DFT results

We ran r2SCAN-D4/SMD//B3LYP-D4 on aqueous acid attack by H3O⁺ on cluster-modeled Y2O3 (YCl2(H2O)-OY(OH)2(H2O)) with hydrolytic Y-O bond rupture (microsolvated by 3 additional H2O, c(etchant) = 1 mol/L, bond hydrolysis) (remark: this method missed its lab check; includes the metal's uptake of water; the metal may hold too few waters; forms with a further bridge, which can be much lower, were left out) and found that its free energy of the pre-reaction complex with respect to the isolated reactants at 25 °C is -150.3 kJ/mol, its activation free energy ΔG‡ for breaking the Y-O bond at 25 °C (referenced to infinitely separated reactants) is -100.0 kJ/mol and its G(product complex) − G(separated reactants) at 25 °C is -101.2 kJ/mol.
We ran ωB97M-V/C-PCM//B3LYP-D4 on HF2⁻ attack on a Ge(OH)3-SnH3 cluster representing GeSn with Ge–Sn bond rupture in aqueous medium (3 extra explicit H2O, [etchant] = 1 M, associative pathway) (remark: this method missed its lab check) and found that its free energy of the pre-reaction complex with respect to the isolated reactants at 25 °C is 11.7 kJ/mol, its relative Gibbs energy of TS1 (Ge-F formation, 25 °C, separated reactants taken as zero) is 35.9 kJ/mol, its ΔG for forming the first intermediate, an adduct, from the separate reactants at 25 °C is 27.3 kJ/mol, its G_rel(TS2) at 25 °C (Ge–Sn bond rupture, isolated reactants = 0) is 91.5 kJ/mol, its ΔG of the second intermediate vs. separated reactants (bond broken, new group bound to the center, 25 °C) is 86.3 kJ/mol and its G_rel of TS3 (Ge–F formation + H transfer, 25 °C, zero at isolated reactants) is 92.3 kJ/mol.
When the reaction of the SiO2 model cluster Si(OH)2F-OSi(OH)3 with OH⁻ and N(CH3)4⁺ in water that breaks the Si–O bond (3 additional explicit water molecules, 1 M preassociated etchant, associative pathway) is calculated with LC-ωPBE-D3(BJ)/SMD//B3LYP-D4 (remark: this method missed its lab check), the free energy of the pre-reaction complex with respect to the isolated reactants at 25 °C is -44.6 kJ/mol, the Gibbs free energy of the first transition state (Si-O bond formation and H transfer) relative to the separated reactants at 25 °C is -6.0 kJ/mol, the Gibbs free energy change for forming the intermediate adduct from the separated reactants at 25 °C is -41.6 kJ/mol, the G_rel(TS2) at 25 °C (Si–O bond rupture, isolated reactants = 0) is 3.0 kJ/mol and the G(product complex) − G(separated reactants) at 25 °C is -27.2 kJ/mol.
We ran PBE0-D3(BJ)/SMD//B3LYP-D4 on the aqueous cleavage of the Si-H bond of Si(NH2)3-H (a cluster model of hydrogen-rich nitride or polysilazane) by water (associative pathway in pure water, 3 extra explicit H2O) (remark: this method missed its lab check) and found that its free energy of the pre-reaction complex with respect to the isolated reactants at 25 °C is 5.5 kJ/mol, its Gibbs free energy of the first transition state (Si-O bond formation and H transfer) relative to the separated reactants at 25 °C is 66.6 kJ/mol, its ΔG for forming the first intermediate, an adduct, from the separate reactants at 25 °C is -16.3 kJ/mol, its free energy of the second transition state (Si-O bond formation with 2 hydrogen transfers) with respect to the isolated reactants at 25 °C is 57.4 kJ/mol, its relative free energy at 25 °C of the adduct formed as the second intermediate, with the sum of the isolated reactants set to zero is -19.3 kJ/mol and its Gibbs energy ΔG of the Si–H bond-breaking transition state TS3 at 25 °C referenced to infinitely separated reactants is 46.9 kJ/mol.
We ran r2SCAN-D4/SMD//B3LYP-D4 on the Ge–Si oxidation reaction between HO2⁻ and the Ge(SiH3)(OH)2–SiH3 molecular cluster model of SiGe in aqueous solution (1 M etchant solution, multistep oxidation mechanism, no additional H₂O modeled explicitly) (remark: this method missed its lab check; with so few waters the separated reactants lie too high, so the etchant seems too reactive) and found that its free energy of the pre-reaction complex with respect to the isolated reactants at 25 °C is -18.9 kJ/mol, its relative Gibbs energy of TS1 (Si-O formation, 25 °C, separated reactants taken as zero) is -7.5 kJ/mol, its free energy ΔG of the first reaction intermediate (scissile bond intact) relative to the separate reactants at 25 °C is -45.5 kJ/mol, its second-intermediate free energy ΔG measured from the separate reactants at 25 °C (bond ruptured, nothing bound in its place) is -47.4 kJ/mol, its Gibbs energy of the third transition state relative to the separated reactants (Ge-O forms and O-O breaks, 25 °C) is -32.6 kJ/mol and its G(product complex) − G(separated reactants) at 25 °C is -483.8 kJ/mol.
When the aqueous cleavage of the Si-Si bond of Si(OH)2-Si on an edge of a ten-atom cage cut from silicon and capped with H, as on a (100) face (a cluster model of silicon) by HF2⁻ (3 further explicit waters, etchant at 1 mol/L, associative path) is calculated with r2SCAN-D4/SMD//B3LYP-D4 (remark: this method missed its lab check), the free energy of the pre-reaction complex with respect to the isolated reactants at 25 °C is 1.2 kJ/mol, the Gibbs free energy of the first transition state (Si-F bond formation and H transfer) relative to the separated reactants at 25 °C is 40.8 kJ/mol, the ΔG for forming the first intermediate, an adduct, from the separate reactants at 25 °C is 24.5 kJ/mol, the Gibbs free energy of TS2 (Si–Si bond cleavage) relative to the separated reactants at 25 °C is 27.9 kJ/mol, the ΔG of the second intermediate vs. separated reactants (bond broken, new group bound to the center, 25 °C) is 11.2 kJ/mol and the Gibbs free energy change at 25 °C from the separated reactants to the third transition state (3 H transfers) is 8.3 kJ/mol.
When the splitting of the silicon model compound SiH2(OH)-SiF3 at the Si-Si bond by the F⁻ anion in water (3 extra explicit H2O, [etchant] = 1 M, associative pathway) is calculated with LC-ωPBE-D3(BJ)/SMD//B3LYP-D4 (remark: this method missed its lab check), the free energy of the pre-reaction complex with respect to the isolated reactants at 25 °C is 22.1 kJ/mol, the relative Gibbs energy of TS1 (Si-F formation, 25 °C, separated reactants taken as zero) is 36.3 kJ/mol, the ΔG for forming the first intermediate, an adduct, from the separate reactants at 25 °C is 10.3 kJ/mol, the Gibbs free energy of TS2 (Si–Si bond cleavage) relative to the separated reactants at 25 °C is 24.2 kJ/mol, the ΔG of the second intermediate vs. separated reactants (bond broken, new group bound to the center, 25 °C) is 23.5 kJ/mol and the free energy of the third intermediate, with the bond cleaved and a new group attached to the centre, with respect to the isolated reactants at 25 °C is 30.0 kJ/mol.
When the aqueous SiH2(NH2)-NHSiH3 + OH⁻ reaction (Si–N cleavage, cluster model of hydrogen-rich nitride or polysilazane) (3 extra explicit H2O, [etchant] = 1 M, associative pathway) is calculated with PBE0-D3(BJ)/SMD//B3LYP-D4 (remark: this method missed its lab check), the free energy of the pre-reaction complex with respect to the isolated reactants at 25 °C is 29.5 kJ/mol, the Gibbs free energy of the first transition state (Si-O bond formation and H transfer) relative to the separated reactants at 25 °C is 50.1 kJ/mol, the Gibbs free energy change for forming the intermediate adduct from the separated reactants at 25 °C is 13.1 kJ/mol, the free energy at 25 °C of the transition state TS2 for Si–N cleavage with 2-fold H transfer relative to the reactants at infinite separation is 42.2 kJ/mol and the G(product complex) − G(separated reactants) at 25 °C is -27.1 kJ/mol.
When the aqueous cleavage of the Si-N bond of Si(NH2)2F-NHSiH3 (a cluster model of silicon nitride) by OH⁻ with N(CH3)4⁺ (3 further explicit waters, etchant at 1 mol/L, its parts already together, associative path) is calculated with LC-ωPBE-D3(BJ)/SMD//B3LYP-D4 (remark: this method missed its lab check), the free energy of the pre-reaction complex with respect to the isolated reactants at 25 °C is 25.8 kJ/mol, the Gibbs free energy of the first transition state (Si-O bond formation and H transfer) relative to the separated reactants at 25 °C is 46.9 kJ/mol, the ΔG for forming the first intermediate, an adduct, from the separate reactants at 25 °C is -8.2 kJ/mol, the ΔG(separated reactants → TS2) at 25 °C (H transfer) is 28.7 kJ/mol, the relative free energy at 25 °C of the adduct formed as the second intermediate, with the sum of the isolated reactants set to zero is 29.8 kJ/mol and the G(product complex) − G(separated reactants) at 25 °C is -26.8 kJ/mol.
When the oxidative reaction of CH3C(O)OOH with the Si–Si linkage of the silicon model cluster Si(OH)F2–SiH3 in aqueous medium (microsolvated by 3 additional H2O, c(etchant) = 1 mol/L, oxidation in multiple steps) is calculated with LC-ωPBE-D3(BJ)/SMD//B3LYP-D4 (remark: this method missed its lab check), the free energy of the pre-reaction complex with respect to the isolated reactants at 25 °C is 18.7 kJ/mol, the Gibbs free energy of the first transition state (Si-O bond formation and H transfer) relative to the separated reactants at 25 °C is 48.5 kJ/mol, the Gibbs free energy change for forming the intermediate adduct from the separated reactants at 25 °C is 43.8 kJ/mol, the TS2 free energy at 25 °C referenced to infinitely separated reactants (Si-O bond making, Si-Si and O-O bond breaking) is 72.6 kJ/mol and the G(product complex) − G(separated reactants) at 25 °C is -519.6 kJ/mol.
When GeH3–SiH3 + H2O (aqueous Ge–Si cleavage, SiGe cluster model) (direct pathway with no adduct intermediate, in pure water, 3 extra water molecules treated explicitly) is calculated with PBE0-D3(BJ)/SMD//B3LYP-D4 (remark: this method missed its lab check), the free energy of the pre-reaction complex with respect to the isolated reactants at 25 °C is 20.5 kJ/mol, the ΔG(TS1) vs. separated reactants (Ge-O forms, Ge-Si breaks, 25 °C) is 194.1 kJ/mol, the Gibbs energy with respect to the infinitely separated reactants of the intermediate with the bond cleaved and a new group attached to the centre at 25 °C is 173.2 kJ/mol and the G(product complex) − G(separated reactants) at 25 °C is 27.6 kJ/mol.
When the silicon nitride wet-etch step in which aqueous HF with HCl breaks the Si-N bond of the model cluster SiF3-N(SiH3)2 (3 additional explicit water molecules, 1 M preassociated etchant, associative pathway) is calculated with LC-ωPBE-D3(BJ)/SMD//B3LYP-D4 (remark: this method missed its lab check), the free energy of the pre-reaction complex with respect to the isolated reactants at 25 °C is 34.5 kJ/mol, the relative Gibbs energy of TS1 (Si-F formation, 25 °C, separated reactants taken as zero) is 45.9 kJ/mol, the ΔG for forming the first intermediate, an adduct, from the separate reactants at 25 °C is 34.9 kJ/mol, the ΔG(separated reactants → TS2) at 25 °C (H transfer) is 37.4 kJ/mol, the relative free energy at 25 °C of the adduct formed as the second intermediate, with the sum of the isolated reactants set to zero is 0.9 kJ/mol and the G_rel of TS3 (Si–O formation + H transfer, 25 °C, zero at isolated reactants) is 12.0 kJ/mol.